Computed values

We ran HSE06 on Ba2O5Sc2 in Ima2, orthorhombic (temperature: 300) and found that its HSE06 lattice thermal conductivity along the most conductive direction at 300 K is 3.37 W/(m·K), its orientation-averaged phonon thermal conductivity at 300 K excluding phonon-isotope scattering (BTE with the HSE06 hybrid functional) is 2.85 W/(m·K), its HSE06-BTE ratio of four-phonon to total scattering for heat-conducting modes at T = 300 K is 12.1 %, its phonon mean free path at 50% cumulative lattice thermal conductivity at 300 K (BTE, HSE06) is 41.2 nm, its κ_lat (a axis, 300 K, HSE06 BTE) is 2.40 W/(m·K) and its lattice contribution to the thermal conductivity along b at 300 K (Boltzmann transport, HSE06 hybrid functional) is 2.77 W/(m·K). When Mg3O6Te in R-3, rhombohedral is calculated with HSE06, the HSE06 lattice thermal conductivity along the most conductive direction at 300 K is 7.48 W/(m·K).